DFT results

When the (112̄0) face of Ca₂Cu₂PAs (space group P6̄m2) (8.1 Å film) is calculated with N12-SX, the ionization potential (IP) is 3.9 eV. When the (010) face of AuSn₄Sb₃ (space group Pmn2₁) (8.0 Å film) is calculated with GGA-PBEsol, the ionization potential (IP) is 4.6 eV.